Computed values

According to r²SCAN, SrCa3Pt [Pm-3m] has a lattice constant a of 5.717 Å, a density of 3.582 g/cm³ and a mean distance to the nearest neighbour of 3.095 Å. According to GAM, CaS3 [Aea2] (-2.25% biaxial strain in the (001) plane) has a volume of 23 Å³ per atom. According to WC, In6NP2As3 [P3m1] has a calculated band gap of 0.0 eV. According to PBEsol, ordered Cd0.25Zn0.75Te [P-43m] has an energy of formation of -0.4 eV per atom. At the HISS level, MgAg2GeO4 [I-4] (remark: doubtful) shows a hole mass (harmonic mean over directions) of 2.431 m_e. According to PBEsol, NiGeN2 [P63/mmc] has a lowest optical phonon at the zone centre (negative if imaginary) of 54.09 cm⁻¹. At the rVV10 level, Hf2ZrSSe5 [Cm] shows a hole mass (harmonic mean over directions) of 0.464 m_e, a shear modulus (Hill average) of 23.02 GPa, a Young's modulus (Hill average) of 56.89 GPa, a highest zone-centre vibration of the computed cell of 278.2 cm⁻¹, an energy of mixing from Zr3SSe5 and Hf3SSe5 in the P31m structure of 0.325 meV/atom and a Poisson's ratio (Hill average) of 0.235. At the PET-OMAD-S (machine-learned potential) level, CdIn5 [P4/mmm] shows an elastic constant C11 of 54.04 GPa, an elastic constant C12 of 29.52 GPa, an elastic constant C13 of 40.12 GPa, an elastic constant C33 of 44.68 GPa and an elastic constant C44 of 10.44 GPa. At the r²SCAN+rVV10 level, 1T-CrTe2 shows a density of states within about 0.2 eV of the Fermi level of 0.435 states/eV per atom, a mean Fermi velocity of 6.201 10⁵ m/s, a spin polarisation near the Fermi level of 28.82 % and a largest spin moment on one atom of 3.105 μB. According to HSE06+D3, Ca2Ga2S5 [P-3m1] has a calculated band gap of 1.8 eV. According to rVV10, SbS2 [C2/m] has a volume of 25 Å³ per atom. According to DD-r²SCANH, PtSn2S3Se3 [P3m1] has a calculated band gap of 1.0 eV. At the PBEsol level, ordered In0.5Al0.5N [P3m1] (uniaxially strained by -0.8% along [1-100]) shows a calculated smallest direct gap of 0.894 eV. Experimentally, In0.5Al0.5N (alloy, wurtzite, P63mc) has an optical gap of 2.56 eV (film, sputtered on sapphire, degenerate n-type 10^20-10^21 cm-3, Burstein-Moss shifted). According to PBE0, BaLaNaS3 [Cmcm] has a volume of 27 Å³ per atom. According to HSE06+D3, α-MgCl2 [R-3m] (+1.8% shear strain between [1-100] and [11-20]) (remark: without LO-TO splitting) has a top optical phonon of 353 cm⁻¹. At the PBEsol level, Fr2KYBr6 [Fm-3m] shows an energy of formation of -2.0 eV per atom.